DFT results

A (0 0 1) slab of N5NaTa2Ti2 (space group C2/m) was studied in DFT-PBEsol, where its surface energy equals 1.3 J/m^2.
A (10-11) slab of KMoPb12S14 (space group R-3) was studied in r2SCAN+rVV10, where its surface energy equals 0.5 J/m^2.